| crystal | functional | isochore slope dP/dT at room temperature computed with a machine-learned force field [MPa/K] |
|---|---|---|
| cubic antiperovskite Ni3ZnN | PET-OMAD | 6.47 |